Simulation summary

[r2SCAN+U] Cu2(NH3)4SO4 [P-42_1c]: calculated minimum direct band gap = 3.49 eV
[r²SCAN] Li14Mg4Cd2ZnSi7Te28 [Cm]: heat of formation = -0.70 eV/atom
[r²SCAN] RuIn3 [P4_2/mnm]: electronic contribution to the dielectric constant from r2SCAN = 21.70
[r2SCANh] InPaO3 [Pm-3m]: magnetization M = 0.00 μB/atom
[r²SCAN] Rb2GeH2 [P-1], (010) face: γ_surf = 0.12 J m⁻²
[r²SCAN] Ti3TaN4 [Pm-3m]: calculated VBM–CBM gap = 0.00 eV
[phonons at Γ and the response to a field (r2SCAN)] CuAs2 [Pca21], temperature: 600, bands: hse06, carriers: electrons, doping: 19: static dielectric constant used in AMSET = 19.2, effective polar-mode energy E_po = 18 meV
[GGA-PBEsol] Hf4CN3 [R-3m]: shear modulus of elasticity = 179 GPa, Young's modulus of elasticity = 441 GPa
[r2SCANh] NaNb3O5F6 [C2/c]: volume = 15.2 Å3/atom
[r²SCAN] LiSn4 [P-6m2], (10-11) face: γ_surf = 0.38 J m⁻²
[r²SCAN] W3O8 [Pbam]: spectral width of the transparent region above the lowest plasmon frequency = 1.28 eV, width of the photon-energy interval showing hyperbolic behaviour = 0.34 eV, CIE 1976 a,b chroma = 58, CIELAB lightness = 75, CIELAB a* = -5, CIE 1976 colour parameter b* = 57
[r²SCAN] InNb2O6 [P42/mnm]: rms Fermi velocity = 1.26 10⁵ m/s
[Boltzmann equation in PET-MAD, on a structure that the potential relaxed and DFT didn't] CuAl3SiAs4Te [P1], temperature: 300: coherence fraction κ_C/κ_L at 300 K (MLIP, BTE) = 0.49 %, relative weight of the four-phonon channel in the scattering of phonons that carry heat, from MLIP-based Boltzmann transport at 300 K = 7.5 %, cutoff MFP giving half of the total lattice thermal conductivity at 300 K by the BTE with a machine-learned force field = 244.5 nm, a-axis lattice thermal conductivity at 300 K (BTE, machine-learned potential) = 14.55 W/m-K, b-axis lattice thermal conductivity at 300 K (machine-learned interatomic potential, phonon BTE) = 15.24 W/m-K, κ_ph ∥ c (300 K, BTE, ML potential) = 14.29 W/m-K
[r2SCAN+U] Ni5MnTi2O12 [R3]: volume = 9.7 Å3/atom
[linear response in r2SCAN] Ba2Zn5Ga3 [Amm2], spin-orbit: if heavy: dimensionless e-ph coupling constant = 0.59
[r²SCAN] CsKTiMoN4 [Pca21], (100) surface: γ_surf = 1.14 J m⁻²